Calculated properties

HCN(a) → CN(a) + H(a) on NiAl(110)-Al/Ni was studied in rev-vdW-DF2, where its C-H distance in the transition state (breaking bond) equals 1.45 Å, its magnitude of the transition state's imaginary frequency (rigid slab) equals 716 cm-1, its net Bader charge on the adsorbate in the transition state equals -1.49 e and its zero-point correction to the forward barrier equals -0.14 eV.